Fe8GeTe7 in P4mm, #99 / r2SCAN / ρ_calc: 6.00 g cm⁻³ / E_coh: 3.61 eV per atom / total density of states (TDOS) at EF: 0.266 per eV per atom
intermetallic Mg4TlPb3 in Im-3m, #229 / r2SCAN / ρ_calc: 7.59 g cm⁻³ / decomposition energy ΔEd (compound minus competing phases): 79 meV atom⁻¹ / E_coh: 2.23 eV per atom / total density of states (TDOS) at EF: 0.35 per eV per atom